We ran DFT-r2SCAN on Y5ZnSi2 in I4/mcm, No. 140 and found that its nearest neighbours (Si–Si) is 2.59 Å, its nearest neighbours (Y–Si) is 2.97 Å and its nearest neighbours (Y–Zn) is 3.17 Å. We ran DFT-r2SCAN on CsAu(IO3)4 in C2, No. 5 and found that its gap slope with pressure is 16.4 meV/GPa, its theoretical gap slope with log volume is -0.29 eV, its theoretical least direct gap slope with log volume is -0.42 eV and its hydrostatic bulk modulus is 17.8 GPa. We ran r2SCAN+rVV10 on La5Ru2Te2 in Cmce, No. 64 and found that its plasma frequency is 1.69 eV, its rms Fermi velocity is 2.00 ×10⁵ m/s, its resistivity times mean free path is 38.9 ×10⁻¹⁶ Ω m², its lowest plasma frequency is 0.70 eV, its highest plasma frequency is 2.03 eV and its resistivity times mean free path along best axis is 26.6 ×10⁻¹⁶ Ω m². When Ta5W in P4/mmm is calculated with DFT-r2SCAN, the unscreened plasma energy of free electrons is 7.32 eV, the least unscreened plasma energy over polarisations is 5.79 eV, the lowest plasmon is 22.71 eV, the plasmonic quality −ε1/ε2 at 633 nm is 0.06, the sunlight absorbed by an opaque piece is 34 % and the daylight through a 10 nm film is 33 %. When KTlAsSe3 in Pmmn, No. 59 is calculated with r2SCAN+rVV10, the band centre from the Fermi level (filled shells, As 4s) is -11.81 eV, the electrons per atom (filled shells, As 4p) is 2.9, the electrons per atom (filled shells, Se 4p) is 4.5 and the band centre from the Fermi level (filled shells, Se 4p) is -2.24 eV. We ran r2SCAN+U on CsCuGaF6 in Imma, No. 74 and found that its mean Bader basin volume (Cs) is 36.9 Å³, its mean Bader basin volume (Cu) is 8.7 Å³, its mean Bader basin volume (Ga) is 6.4 Å³ and its mean Bader basin volume (F) is 14.1 Å³. When Ca7SCl12 in R-3 is calculated with r2SCAN + SOC, the valence split off energy is 0.070 eV, the valence spin splitting is 0.00 meV, the valence spin splitting coefficient α is 0.00 eV Å, the conduction spin splitting is 0.00 meV and the conduction spin splitting coefficient α is 0.00 eV Å. We ran r2SCAN+rVV10 on Y3Ag4AlS8 in C2/m and found that its electron density of states mass is 0.78 m_e, its effective density of conduction states at 300 K is 1.7e+19 per cm³, its distance to the next conduction band is 0.96 eV, its hole mass is 0.81 m_e, its hole density of states mass is 1.1 m_e and its effective density of valence states at 300 K is 2.9e+19 per cm³.